DFT results

Calculations on a Hf atom (bonded to 4 N, and to P of the surface) of intact adsorbed Hf(NMe2)4 on clean InP(110) slab (coverage 0.68 per nm²) with r2SCAN+rVV10 yield a smallest bond length d(Hf–N) of 2.01 Å, a largest bonded Hf–N distance of 2.19 Å, an adsorbate–surface Hf–P bond length of 2.84 Å and a height z (z = 0 at the top heavy atom of the adsorbate-free surface) of 2.4 Å.